First-principles data

PBE+D3(BJ) run on ZrSnS3Se (P3m1) finished: density = 4.722 g/cm³, mean distance to the nearest neighbour = 2.620 Å, lattice constant a = 3.595 Å, lattice constant c = 12.10 Å, mean distance from the Zr site to its 6 nearest neighbours = 2.638 Å
GGA-PBEsol run on Au3Ag3Sn2 (P-6m2) finished: density = 12.98 g/cm³, mean distance to the nearest neighbour = 2.934 Å, lattice constant a = 5.968 Å, lattice constant c = 4.776 Å, mean distance from the Ag site to its 12 nearest neighbours = 2.961 Å
GGA-PBEsol run on ScAlO3 (R3), R3 order with 50% unlike pairs finished: density = 3.969 g/cm³, mean distance to the nearest neighbour = 1.932 Å, lattice constant a = 5.053 Å, lattice constant c = 27.23 Å [experiment: ScAlO3 (perovskite, Pnma): density 4.28 g/cm³]
GGA-PBEsol run on HfVS4 (P-4m2, tetragonal) finished: density = 5.500 g/cm³, mean distance to the nearest neighbour = 2.464 Å, lattice constant a = 4.205 Å, lattice constant c = 6.107 Å, mean distance from the V site to its 4 nearest neighbours = 2.423 Å
GGA-PBEsol run on Ag2TaNbO6 (R-3, rhombohedral) finished: density = 8.144 g/cm³, mean distance to the nearest neighbour = 2.063 Å, lattice constant a = 5.470 Å, lattice constant c = 13.82 Å, mean distance from the Ag site to its 3 nearest neighbours = 2.353 Å
GGA-PBE run on Sn2GeC (Pm, monoclinic) finished: density = 6.197 g/cm³, mean distance to the nearest neighbour = 2.197 Å, lattice constant a = 6.812 Å, lattice constant b = 3.394 Å, lattice constant c = 15.06 Å, β of the conventional cell = 97.45 °
GGA-PBE run on CaB2PtO6 (R-3, rhombohedral) finished: density = 5.337 g/cm³, mean distance to the nearest neighbour = 1.551 Å, lattice constant a = 4.843 Å, lattice constant c = 16.21 Å, mean distance from the Pt site to its 6 nearest neighbours = 2.034 Å
r2SCAN+D3(BJ) run on Sb2Se2Te (R-3m) finished: density = 6.097 g/cm³, mean distance to the nearest neighbour = 2.873 Å, lattice constant a = 4.114 Å, lattice constant c = 29.49 Å, mean distance from the Sb site to its 3 nearest neighbours = 2.806 Å [experiment: a = 4.105 Å (tetradymite type)]